bare Ru(0001), reaction HfI4 → HfI3* + I* at a full inhibitor layer of acetylacetone (enol) (bound by Hacac → C5H7O2* + ½ H2; 2.5 per nm²), less one molecule per cell,, 1.57 nm² cell, gas at 10 Pa by transition-state theory on optB88-vdW//r2SCAN+rVV10 (remark: not checked against measurements; from a constrained structure, not a true saddle; the inhibitors move aside, over an unknown barrier; with estimated vibrations) => log10 of the net rate per site in s⁻¹, ignoring competing reactions (150 °C) 4.0, log10 of the net rate per site in s⁻¹, ignoring competing reactions (250 °C) 3.9, log10 of the net rate per site in s⁻¹, ignoring competing reactions (350 °C) 3.9
amorphous multicomponent oxide with In, Ga and Zn cations in a mole ratio of 2:1:2, O atom (bonded to 3 In; 3.22 Å from the defect) at an O vacancy (charge 0; the missing O was bonded to 1 In and 2 Ga; nearest metals Ga at 1.2 Å, In at 1.9 Å, Ga at 2.1 Å, Ga at 3.3 Å and Zn at 3.4 Å) by r²SCAN (remark: such values missed their lab check; a learned potential made the glass; it may ionize in a larger cell) => quadrupole coupling C_Q of ¹⁷O 4.71 MHz, field-gradient asymmetry η 0.58
metathesis reaction IrF6 + SiH2Cl2 → IrHF5 + SiHCl2F in the gas phase by ωB97X-D3(BJ) => Ir-F distance (reacting bond in the first reactant) 1.83 Å, Ir-F Mayer bond order (reacting bond in the first reactant) 0.96, Hirshfeld charge on the Ir in the first reactant 0.87 e, Si-H distance (reacting bond in the second reactant) 1.47 Å, Si-H Mayer bond order (reacting bond in the second reactant) 0.94, Hirshfeld charge on the Si in the second reactant 0.35 e
amorphous multicomponent oxide with In, Ga and Zn cations in a mole ratio of 4:1:1, Ga atom (bonded to 5 O at 1.90 to 2.07 Å), undefected host, quenched structure no. 4 by r²SCAN (remark: such values missed their lab check; a learned potential made the glass) => quadrupole coupling C_Q of ⁷¹Ga -11.5 MHz, field-gradient asymmetry η 0.52